With MACE-MPA-0 (machine-learned potential), we obtain for monoclinic Au2AgSn [Pm] (remark: doubtful) a cell volume per atom of 21 A^3/atom. With hybrid DFT (HSE06), we obtain for rhombohedral ordered In0.2Ga0.8P0.4As0.6 [R3m] (-2.4% isotropic strain within the (0001) plane) a theoretical minimum vertical band gap of 1.536 eV, a strain energy per atom of 14.64 meV/atom and an avg. in-plane stress (+ = tension) of -4.418 GPa. Calculations on monoclinic CaZnF5 [C2/c] with DFT (r2SCAN) yield a Debye temperature (elastic) of 374.1 K. With hybrid DFT (HSE06), we obtain for tetragonal SrMoO4 [P4/nbm] a theoretical minimum vertical band gap of 4.641 eV.